DFT results

At the HSE06 on r2SCAN geometries level, an O atom (neighbours Ga at 1.84 Å (which has 4 O), Zn at 1.85 Å (4 O), Zn at 1.96 Å (4 O); H at 2.24 Å; 2.24 Å from the defect) at interstitial H (charge 0; as H on metal; nearest metals Zn at 1.7 Å, Zn at 1.7 Å, Ga at 3.0 Å, Zn at 3.3 Å and In at 3.4 Å) in low-density amorphous InGaZnO4 (5.53 g/cm³) (remark: a learned potential made the glass; the structure isn't a minimum in HSE06; this form is never the stable one in HSE06) shows an isotropic component of the ¹⁷O hyperfine tensor of -62.0 MHz, a principal ¹⁷O HFCC (smallest in magnitude) of -37.0 MHz, a principal ¹⁷O HFCC (middle in magnitude) of -38.0 MHz and a principal ¹⁷O hyperfine coupling constant of largest magnitude of -112 MHz.